Within r²SCAN, Sb on Cu's site in CuAl2 [I4/mcm] (rich limits set by the pure elements or spontaneous vacancies, ignoring other compounds) (remark: not checked against measurements) is found to have a defect formation energy of dissolved Sb, Cu-rich chemical potentials, bulk Sb reference of 2.57 eV and a defect formation energy of dissolved Sb, Al-rich chemical potentials, bulk Sb reference of 2.09 eV.